Simulation summary

At the r2SCAN level, an O atom (bonded to 2 In and 2 Zn; 3.42 Å from the defect) at an O vacancy holding one H (charge +1; as H on metal; the missing O was bonded to 2 In and 1 Ga; nearest metals Ga at 1.9 Å, In at 2.1 Å, In at 2.7 Å, In at 3.5 Å and In at 3.6 Å) in amorphous InGaZnO4 (remark: such values missed their lab check; a learned potential made the glass) shows a ¹⁷O quadrupole coupling constant (C_Q) of -3.35 MHz and an EFG tensor asymmetry of 0.28.
At the r2SCAN on r2SCAN+rVV10 geometries level, intact adsorbed Hf(OMe)4 on 4H-SiC(0001) with each outermost Si capped by one OH (θ = 1.02 nm⁻²) (remark: an idealized termination) shows an adsorbate-induced vacuum level shift relative to the adsorbate-free surface of 0.11 eV.
According to collision-limit rate theory on CCSD(T)//ωB97X-D3(BJ), the ligand-exchange pathway from TiCl4 + AlH3 to TiHCl3 + AlH2Cl in the gas phase (remark: not checked against measurements; no saddle was found, and the real rate may be far lower) has an upper limit to log₁₀ k at 100 °C (high-pressure limit, k in cm³ molecule⁻¹ s⁻¹) of -9.6, an upper limit to log₁₀ k at 200 °C (high-pressure limit, k in cm³ molecule⁻¹ s⁻¹) of -9.4, an upper limit to log₁₀ k at 300 °C (high-pressure limit, k in cm³ molecule⁻¹ s⁻¹) of -9.4 and an upper limit to log₁₀ k at 400 °C (high-pressure limit, k in cm³ molecule⁻¹ s⁻¹) of -9.3.
According to r2SCAN+rVV10, an O atom (bonded to C) of intact adsorbed CO on adsorbate-free Si(100) with buckled Si-Si dimers in a p(2×2) arrangement (θ = 0.85 nm⁻²) has an oxygen–carbon bond length of 1.14 Å and a height along the surface normal, measured from the adsorbate-free slab's topmost heavy atom of 2.0 Å.
At the rev-vdW-DF2 level, an adlayer of CH3C on Si-terminated tetragonal WSi2(112) (1.24 nm² cell) (remark: not checked against measurements) shows an average formation energy per adsorbate at a coverage of 0.8 nm⁻², relative to gas-phase CH4 and H2 of 1.34 eV, an average formation energy per adsorbate at a coverage of 3.2 nm⁻², relative to gas-phase CH4 and H2 of 1.40 eV and an average formation energy per adsorbate at a coverage of 4.8 nm⁻², relative to gas-phase CH4 and H2 of 1.57 eV.
According to PBEsol on r2SCAN+rVV10 geometries, a free-standing (001) slab of polar orthorhombic (Pca21) ZrO2 with 6 cation layers (1 Si_Zr per 1×2 surface cell (53 Å²) in cation layer 1 from the P+ surface, 2 × (OH⁻ on P+, H⁺ on P−) adsorbed per cell, polar axis ∥ [001]) (remark: not checked against measurements; sensitive to the arrangement of H) has a change in vacuum-level offset upon doping (positive-polarization face minus negative-polarization face) of -0.04 eV.
According to harmonic transition-state theory on r2SCAN+rVV10//rev-vdW-DF2, hydrogen loss from adsorbed CHNH (CHNH* → CNH* + H*) on the Si/Ti-terminated C54-TiSi2(131) slab with bulk axes a < b < c (remark: the same calculation in rev-vdW-DF2 missed its lab check on barriers) has a lg(k_fwd/s⁻¹) at 200 °C of 5.6, a lg(k_fwd/s⁻¹) at 300 °C of 7.1, a lg(k_fwd/s⁻¹) at 400 °C of 8.1 and a log10 kb (s⁻¹ per site, unit coverages) at 300 °C of 10.7.
According to r2SCAN, an O atom (bonded to 2 Ga and 1 Zn; 2.87 Å from the defect) at an O vacancy holding one H (charge +1; as H on metal; the missing O was bonded to 2 Ga and 1 Zn; nearest metals Ga at 1.8 Å, Ga at 2.1 Å, Ga at 3.2 Å, Zn at 3.4 Å and Zn at 3.4 Å) in amorphous In-Ga-Zn oxide (In:Ga:Zn = 1:1:2) (remark: not checked against measurements; a learned potential made the glass; includes a lasting rearrangement of the glass; without the cell's charged background, about 0.2 eV higher per unit of positive charge; with the core hole its sign may differ) has an initial-state O 1s binding energy relative to the average for oxygen in the defect-free film of 0.00 eV and an O 1s BE shift (initial state only, same atom, defective minus pristine) of 0.24 eV.